Simulation summary

Within vdW-DF-cx, Zr on the Hf site (Zr_Hf) in tetragonal Hf₂SiAs₃ (P4̄m2, No. 115) (25% Zr doping) is found to have an average DOS within approximately ±0.4 eV of the Fermi level of 0.299 states/eV per atom.
Al on the Pb site (Al_Pb) in cubic intermetallic Mg₂Pb (Fm3̄m, No. 225) (6.25% Al doping) was studied in revTPSS (remark: doubtful), where its average DOS within approximately ±0.4 eV of the Fermi level equals 0.172 states/eV per atom.
Within r2SCAN, PtNiCu6 (P4/mmm) (remark: doubtful: the average over energy may be far from the value at the Fermi level itself, and can even change the other way) is found to have an average DOS within approximately ±0.4 eV of the Fermi level of 0.562 states/eV per atom.
I on the Se site (I_Se) (next to 1 Mo and 2 W) in orthorhombic tantalum tungsten molybdenum selenide (TaWMo₂Se₈) (Pmm2, No. 25) (substitution level 1/16) was studied in rev-vdW-DF2 (remark: doubtful: the average over energy may be far from the value at the Fermi level itself, and can even change the other way), where its average DOS within approximately ±0.4 eV of the Fermi level equals 0.324 states/eV per atom.
Within revPBE, hexagonal strontium platinum arsenide (SrPtAs) (P6₃/mmc, No. 194) (remark: doubtful) is found to have an average DOS within approximately ±0.4 eV of the Fermi level of 0.543 states/eV per atom.
Within PBEsol, V2CP MAX phase (P63/mmc) is found to have an average DOS within approximately ±0.4 eV of the Fermi level of 0.457 states/eV per atom.
A freestanding sheet of tantalum sulfide (TaS₂) (at an in-plane biaxial strain of +1%) was studied in PBE (remark: doubtful), where its average DOS within approximately ±0.4 eV of the Fermi level equals 0.622 states/eV per atom.
A neutral O interstitial in PdHf2 (Fm-3m) (24-atom cell) was studied in AM05, where its average DOS within approximately ±0.4 eV of the Fermi level equals 1.225 states/eV per atom.
Within r2SCAN+SOC, cubic bismuth antimonide (BiSb₃) (Fm3̄m, No. 225) (remark: doubtful) is found to have an average DOS within approximately ±0.4 eV of the Fermi level of 0.594 states/eV per atom.
As substituting for Si (next to 4 Sn) in Sn2GeSi (P3m1) (1 in 8) was studied in r2SCAN, where its average DOS within approximately ±0.4 eV of the Fermi level equals 0.181 states/eV per atom.
Within LDA, hexagonal lithium magnesium cobalt phosphide (LiMgCo₁₂P₈) (P6̄m2, No. 187) is found to have an average DOS within approximately ±0.4 eV of the Fermi level of 0.586 states/eV per atom.
Within LDA, the neutral H interstitial (Hᵢ) in rhombohedral Hf₂CS (R3̄m, No. 166) (supercell size: 28 atoms) is found to have an average DOS within approximately ±0.4 eV of the Fermi level of 0.259 states/eV per atom.
Nb2GaC MAX phase (P63/mmc) was studied in PW91, where its average DOS within approximately ±0.4 eV of the Fermi level equals 0.414 states/eV per atom.
Within r2SCAN, the neutral N interstitial (Nᵢ) in AlB2-type VB₂ (supercell size: 24 atoms) is found to have an average DOS within approximately ±0.4 eV of the Fermi level of 0.367 states/eV per atom.
Neutral antisite P on the As sublattice (P_As) (site 8 of 8) in monoclinic As₄P (Cm, No. 8) (supercell size: 30 atoms) was studied in PBE, where its average DOS within approximately ±0.4 eV of the Fermi level equals 0.128 states/eV per atom.
ZrWAlC (P-6m2) was studied in LAK, where its average DOS within approximately ±0.4 eV of the Fermi level equals 0.495 states/eV per atom.
Within r2SCAN, rock salt TiN (Fm3̄m, No. 225) is found to have an average DOS within approximately ±0.4 eV of the Fermi level of 0.412 states/eV per atom.
hexagonal potassium molybdenum silver carbide (KMo₂AgC₂) (P6̄m2, No. 187) was studied in PBE, where its average DOS within approximately ±0.4 eV of the Fermi level equals 0.692 states/eV per atom.
Within PBE, Zn substituting for B (site 4 of 4) in AlB4N4P (R3m) (1 in 16) is found to have an average DOS within approximately ±0.4 eV of the Fermi level of 0.071 states/eV per atom.
cubic yttrium boride (YB₆) (Pm3̄m, No. 221) was studied in revTPSS, where its average DOS within approximately ±0.4 eV of the Fermi level equals 0.121 states/eV per atom.
Within PBE, rhombohedral Ti₄C₃N (R3̄m, No. 166) is found to have an average DOS within approximately ±0.4 eV of the Fermi level of 0.213 states/eV per atom.
Within PBEsol, the neutral Ru vacancy (V_Ru) in cubic intermetallic RuNiAl₂ (Fm3̄m, No. 225) (supercell size: 32 atoms) is found to have an average DOS within approximately ±0.4 eV of the Fermi level of 0.335 states/eV per atom.
Within WC, rhombohedral Co₃Ge₂Se₂ (R3̄m, No. 166) is found to have an average DOS within approximately ±0.4 eV of the Fermi level of 0.803 states/eV per atom.
Within LDA, a neutral Ni-on-Al antisite in NiAl (R-3m) (under +1.6% of biaxial strain in the (0001) plane ({111} on the underlying cubic axes), 32-atom cell) is found to have an average DOS within approximately ±0.4 eV of the Fermi level of 0.555 states/eV per atom.
Within LDA, α-WSi₂ is found to have an average DOS within approximately ±0.4 eV of the Fermi level of 0.142 states/eV per atom.
Sn substituting for Sb in InGaAsSb (R3m) (1 in 7) was studied in PBE, where its average DOS within approximately ±0.4 eV of the Fermi level equals 0.173 states/eV per atom.
A neutral Ag vacancy in beta′-ZnAg (Pm-3m) (32-atom cell) was studied in PBE, where its average DOS within approximately ±0.4 eV of the Fermi level equals 0.266 states/eV per atom.
Within LDA, the neutral Y vacancy (V_Y) in cubic intermetallic LiYCu₄ (F4̄3m, No. 216) (supercell size: 24 atoms) is found to have an average DOS within approximately ±0.4 eV of the Fermi level of 0.494 states/eV per atom.
Neutral antisite Se on the S sublattice (Se_S) (site 4 of 4) in trigonal TiMoS₂Se₂ (P3m1, No. 156) (supercell size: 36 atoms) was studied in PBE+D3(BJ), where its average DOS within approximately ±0.4 eV of the Fermi level equals 0.287 states/eV per atom.
The neutral Ge vacancy (V_Ge) (next to 3 Ge and 1 Sn) in trigonal SnSiGe₂ (P3m1, No. 156) (supercell size: 36 atoms) was studied in revPBE, where its average DOS within approximately ±0.4 eV of the Fermi level equals 0.178 states/eV per atom.
Within r2SCAN+D3(BJ)-ATM, triclinic intermetallic TiMo₆ (P1̄, No. 2) is found to have an average DOS within approximately ±0.4 eV of the Fermi level of 0.593 states/eV per atom.
Within PBE, P on the Si site (P_Si) (site 2 of 5) in monoclinic Si₅C₄Ge (Cm, No. 8) (substitution level 1/15) is found to have an average DOS within approximately ±0.4 eV of the Fermi level of 0.137 states/eV per atom.